Computed values

[DFT-HSE06] 4H-SiC [P63mc], F on C's site next to vanadium (V, which isn't a vacancy) on Si's site, 4H polytype, charge -1, spin 3/2, on the hexagonal site of Si and the quasi-cubic site of C, about Cs symmetry, nucleus: V with 1 F at 1.97 Å and 3 C at 2.04 to 2.13 Å, part of the defect and with the most spin (remark: transition-metal guests' couplings missed their lab check; the orbital term is left out, and may be large): smallest-magnitude principal value of the ⁵¹V hyperfine tensor = 27.4 MHz, A(⁵¹V) principal value (second largest in magnitude) = -60.0 MHz, strongest principal component of the vanadium-51 hyperfine coupling = -98.4 MHz, core-polarization contribution to the isotropic ⁵¹V hyperfine coupling constant = -175 MHz